First-principles data

Q: What does r²SCAN+U give for Li<sub>3</sub>CrV<sub>4</sub>O<sub>8</sub> [C2/m]?
A: The hole mass (at 21° from the normal to the ab plane) is 0.57 m_e, the hole mass (along b) is 1.4 m_e and the hole mass (along [10−1]) is 4.7 m_e.

Task: estimate the r2SCAN result for Au<sub>4</sub>InBi [Cmcm].
Answer: resistivity times mean free path along worst axis 27.4 ×10⁻¹⁶ Ω m²

Task: estimate the r²SCAN+rVV10 result for LaCuSe<sub>2</sub> [P3m1].
Answer: distance to the next valence band 0.00 eV

Q: What does r2SCAN give for YIn [Cmcm]?
A: The magnetisation is 0.042 T and the spin polarisation at Fermi level is 34 %.

Task: estimate the r²SCAN shifted to the HSE06 gap result for AcCdIO6 [P312].
Answer: onset of direct absorption at 1 per μm 4.72 eV, calculated onset above band gap 0.85 eV, onset of direct absorption at 10 per μm 5.39 eV, direct absorption at 589 nm 0.00 per μm and efficiency of an ideal solar cell 0.5 μm thick by direct absorption 0.0 %

Task: estimate the r²SCAN+rVV10 result for La<sub>3</sub>GeN [P4/mbm].
Answer: reflectance (450 nm) 44 %, reflectance (550 nm) 44 %, reflectance (633 nm) 42 % and reflectance (650 nm) 42 %

Q: What does r2SCAN give for CuAu<sub>3</sub>Ga [P-1]?
A: The states at the Fermi level per eV per atom of its element (Cu 3d) is 0.11, the states at the Fermi level per eV per atom of its element (Au 5d) is 0.095, the states at the Fermi level per eV per atom of its element (Ga 4s) is 0.13 and the states at the Fermi level per eV per atom of its element (Ga 4p) is 0.40.

Q: What does r²SCAN+U give for RbBaCrF<sub>6</sub> [Imma]?
A: The energy above hull is 54 meV/atom and the density is 3.98 g/cm³.

Task: estimate the r²SCAN+rVV10 result for CsKTl<sub>2</sub>I<sub>4</sub> [P2/m].
Answer: volume 46 Å³ per atom

Q: What does r2SCAN give for ZnInGaSeS3 [P1]?
A: The gap slope with pressure is 67.7 meV/GPa, the calculated gap slope with log volume is -2.89 eV, the calculated least direct gap slope with log volume is -2.89 eV and the hydrostatic bulk modulus is 42.7 GPa.

Q: What does r²SCAN+rVV10 give for Tl<sub>5</sub>PaS<sub>6</sub> [C2/m]?
A: The interband ε2 (0.5 eV) is 4.2, the interband ε2 (0.75 eV) is 1.4, the interband ε2 (1 eV) is 5.2, the interband ε2 (1.25 eV) is 4.6, the interband ε2 (1.5 eV) is 5.6 and the interband ε2 (2 eV) is 5.4.

Q: What does r2SCAN give for CaY<sub>2</sub>HfAs<sub>4</sub> [P2/m]?
A: The elastic constant (C11) is 157 GPa, the elastic constant (C12) is 39.8 GPa, the elastic constant (C13) is 52.6 GPa, the elastic constant (C22) is 152 GPa, the elastic constant (C23) is 52.2 GPa and the elastic constant (C33) is 140 GPa.

Task: estimate the HSE06 result for MgGeWO<sub>6</sub> [P-31c].
Answer: calculated least direct gap 3.97 eV, calculated band gap with spin-orbit coupling 3.90 eV and calculated least direct gap with spin-orbit coupling 3.95 eV

Q: What does r2SCAN give for CaSn<sub>2</sub> [R-3m] (remark: metallic, and in good metals electrons carry most of the heat)?
A: The bulk over shear modulus is 1.43, the longitudinal sound speed is 4.03 km/s, the transverse sound speed is 2.43 km/s, the mean sound speed is 2.68 km/s, the Debye temperature is 253 K and the minimum lattice thermal conductivity is 0.50 W/(m K).

Task: estimate the r2SCAN result for AuIn<sub>7</sub> [Fm-3m].
Answer: electrons per atom (filled shells, Au 5d) 9.7, band centre from the Fermi level (filled shells, Au 5d) -4.15 eV, electrons per atom (filled shells, In 5s) 1.3, band centre from the Fermi level (filled shells, In 5s) -4.55 eV, electrons per atom (filled shells, In 5p) 1.8 and band centre from the Fermi level (filled shells, In 5p) -3.80 eV

Q: What does r²SCAN+U give for monoclinic PuKCl5 [C2/c, no. 15]?
A: The calculated least direct gap is 1.43 eV and the calculated band gap with spin-orbit coupling is 1.43 eV.